Ta4GaGe (P4/mcc) was studied in r²SCAN, where its bulk modulus K equals 210 GPa. ScCuIn5 (P4/mmm) was studied in r²SCAN, where its bulk modulus K equals 66 GPa. rhenium hexachloride (ReCl6) (No. 148) was studied in r2SCAN+rVV10, where its bulk modulus K equals 18 GPa. Within r²SCAN, La3 Ni4 Si4 (No. 71) is found to have a bulk modulus K of 109 GPa. CaYIn2Te4 (P2/m) was studied in r2SCAN+rVV10, where its bulk modulus K equals 38 GPa. Within r²SCAN, Cu4 La5 Zn1 (No. 123) is found to have a bulk modulus K of 55 GPa. Within r²SCAN, Ir5 Mg1 Nb4 (No. 123) is found to have a bulk modulus K of 231 GPa. Within r²SCAN, VWMo6 (P4/mmm) is found to have a bulk modulus K of 270 GPa. Within r2SCAN+U+rVV10, Ag6NiBr12 (R-3) is found to have a bulk modulus K of 37 GPa. Au1 In1 S2 (No. 194) was studied in r²SCAN, where its bulk modulus K equals 69 GPa. Zr5AuZn4 (P4/mmm) was studied in r²SCAN, where its bulk modulus K equals 119 GPa. Within r²SCAN, Ca3 Na2 O9 Ta2 (No. 155) is found to have a bulk modulus K of 71 GPa.